Calculated properties

Crystal, Symmetry, System, Theory, Remark, Result
hydroxylated (-111) surface of monoclinic ZrO2 with 4.5 bridging OH groups per nm², -, "O atom (bonded to C, and to Zr of the surface; one of 2 alike) of intact adsorbed CO2, coverage 0.75 per nm²", r2SCAN on r2SCAN+rVV10 geometries, a bond of the surface opens, "Bader charge of O (ground state) -1.25 e; Bader charge of O (with the core hole, counting its charge) -0.71 e; adsorbate's gain of Bader electrons with the core hole (which overstates the charge transfer) 0.34; range of the initial-state O 1s shifts over the like atoms (highest less lowest) 0.14 eV"
the gas-phase dissociative ionization e⁻ + YCp2(SH) → YCp2⁺ + SH + 2 e⁻, -, -, ωB97M-V//ωB97X-D3(BJ), not checked against measurements, thermochemical threshold energy at 0 K 9.01 eV
monoclinic HfO2, "P21/c, No. 14", "(Zr_Hf + Cu_i) complex, charge 0, spin 1/2, about C1 symmetry", PBEsol on HSE06 geometries, this charge is never the stable one, net spin on all the Cu atoms 0.24 electrons; net spin on all the Hf atoms 0.20 electrons; net spin on all the O atoms 0.36 electrons; net spin on all the Zr atoms 0.20 electrons
gaseous Mo(Me-amd), -, "name: (N,N'-dimethylacetamidinato)molybdenum", binary-encounter-Bethe (BEB) theory on G0W0 levels//ωB97X-D3(BJ), not checked against measurements, total electron-impact ionization cross section at 8 eV 0.827 Å²; total electron-impact ionization cross section at 10 eV 2.35 Å²; total electron-impact ionization cross section at 12 eV 4.00 Å²; total electron-impact ionization cross section at 15 eV 6.67 Å²; total electron-impact ionization cross section at 20 eV 11.6 Å²; total electron-impact ionization cross section at 30 eV 18.0 Å²
gaseous W(NH3), -, name: amminetungsten, binary-encounter-Bethe (BEB) theory on G0W0 levels//ωB97X-D3(BJ), not checked against measurements, total electron-impact ionization cross section at 8 eV 2.10 Å²; total electron-impact ionization cross section at 10 eV 4.29 Å²; total electron-impact ionization cross section at 12 eV 6.02 Å²; total electron-impact ionization cross section at 15 eV 7.91 Å²; total electron-impact ionization cross section at 20 eV 10.1 Å²; total electron-impact ionization cross section at 30 eV 12.3 Å²
"(0001) surface of fluorinated α-Al2O3, 10.2 F atoms/nm²", -, "reaction Al(SCH3)2* + F* → Al vacancy + AlF(SCH3)2(g) at a top Al atom (originally bonded to 3 F and 3 O), in a rebuilt form of the surface, 1.37 nm² cell", HSE06-D3(BJ)//r2SCAN+rVV10, "not checked against measurements; the surface has many rebuilt forms, and lower ones may exist", desorption energy of the etch product 5.81 eV
HfSiO4, "I41/amd, No. 141", "(Al_Si + B_Si) complex, in its lowest form at each charge", HSEsol, the supercell may bias an open shell's anisotropy; not checked against measurements, "lowest principal value of the elastic dipole (positive if it expands the crystal) (charge -1, Fermi level at the valence band top) -4.2 eV; middle principal value of the elastic dipole (positive if it expands the crystal) (charge -1, Fermi level at the valence band top) -1.6 eV; highest principal value of the elastic dipole (positive if it expands the crystal) (charge -1, Fermi level at the valence band top) 1.5 eV"
anatase TiO2, I41/amd, "Mn on Ti's site, net spin 3 μB at charge 0 and 4 μB at charge -1", HISS, "such barriers missed their lab check, and real ones can be far lower", classical capture barrier from the configuration-coordinate curves (electron capture at charge 0) 0.10 eV; Marcus capture barrier (electron capture at charge 0) 0.10 eV